Computed values

According to DFT-r2SCAN, a defect pair of sulfur at the oxygen position and tin at the silicon position (S_O–Sn_Si) in alpha-quartz SiO2 (P3221) (q = 0) has a Bader effective charge of an individual O atom at a distance of 3.4 Å from the defect center of -1.61 e, a Bader effective charge of an individual Si atom at a distance of 3.5 Å from the defect center of 3.22 e, a Bader effective charge of an individual O atom at a distance of 3.6 Å from the defect center of -1.62 e, an average Bader charge of 3 O atoms 3.7 Å from the defect center of -1.62 e, a Bader effective charge of an individual Si atom at a distance of 3.7 Å from the defect center of 3.23 e and a Bader effective charge of an individual O atom at a distance of 3.8 Å from the defect center of -1.62 e.